Calculated properties

- FeGaTa4 in P4/mmm, No. 123: Meep, on r2SCAN wire-grid extinction ratio at 248 nm 34.6 dB, wire-grid transmittance at 248 nm 45 %
- CsO3Pd2 in R-3m, No. 166: r2SCAN bulk modulus 68 GPa
- O6Se2Ti in P21/c, No. 14: r2SCAN density 3.95 g/cm³, energy above competing phases -55 meV/atom, cohesive energy 4.59 eV/atom
- BiO3Rh in Pnma, No. 62: perturbation theory (r2SCAN) electronic permittivity, as AMSET was given it 12.0
- As3KSi3 in Pbam, No. 55: Boltzmann equation in r2SCAN share of the lattice thermal conductivity that is tunnelling between modes at 300 K by the Boltzmann equation in r2SCAN 4.85 %, ratio of the best direction's lattice thermal conductivity to the worst's at 300 K by the Boltzmann equation in r2SCAN 11.16, lattice thermal conductivity in its worst direction at 300 K by the Boltzmann equation in r2SCAN 0.54 W/(m K), mean width of the phonons, as a share of their frequency, at 300 K by the Boltzmann equation in r2SCAN 1.58 %, mean lattice thermal conductivity at 300 K by the Boltzmann equation in r2SCAN 2.61 W/(m K), mean lattice thermal conductivity in r2SCAN at 300 K in grains of 50 nm 1.8 W/(m K)
- Ni4Sb12Sn in Im-3, No. 204, (211) surface, no spin: r2SCAN surface energy 0.47 J/m2
- Na2MnCl4 in Pbam: HSE06 calculated band gap 5.25 eV
- Ba3MoO6 in P21/c: r2SCAN+U magnetic moment 0.00 μB/atom
- Li2BeSiS4 in I-4, (101) surface: r2SCAN surface energy 0.58 J/m2
- BaBi2O6 in P-31m, No. 162: perturbation theory for the dielectric response (r2SCAN) electronic permittivity behind the polarons 3.98
- half-Heusler CoNbSn: strained cells' levels (r2SCAN, without spin-orbit coupling) holes' deformation potential 1.3 eV
- IrSr3 in Cmcm, No. 63: G0W0@r2SCAN lifetime of electrons at 2 eV by G0W0 3.8 fs, inelastic mean free path of electrons at 2 eV by G0W0 1.0 nm, inelastic mean free path of electrons at 5 eV by G0W0 0.3 nm, lifetime of holes at 2 eV by G0W0 5.0 fs, inelastic mean free path of holes at 2 eV by G0W0 0.5 nm
- InS3Si in P-31m, No. 162: HSE06 calculated band gap 2.11 eV
- InV2O5 in Cmcm, (100) surface: r2SCAN work function 4.16 eV
- AsCdInS in Pmn21, No. 31, (010) surface: r2SCAN surface energy 0.41 J/m2
- Ga3PtSc4 in Im-3m, No. 229: r2SCAN, for the best-conducting or the mean polarisation (remark: above a zero of ε1 at 0.51 eV that is too damped to count) energy of the lowest plasmon for the best-conducting or the mean polarisation 14.05 eV